{"compound": "Sr2NiIrZn6", "space_group": "R-3m", "method": "r2SCAN", "field gradient Vzz (Sr) [×10²¹ V/m²]": 1.48, "field gradient's asymmetry (Sr)": 0.05, "quadrupole coupling size (Sr) [MHz]": 10.9, "highest NQR line (Sr) [MHz]": 1.82, "field gradient Vzz (Ni) [×10²¹ V/m²]": -0.43, "field gradient's asymmetry (Ni)": 0.06}
{"compound": "Ag3Br3F", "space_group": "Cmcm", "method": "r²SCAN+rVV10", "permittivity at 633 nm (ε1)": 1.5, "permittivity at 633 nm (ε2)": 0.90}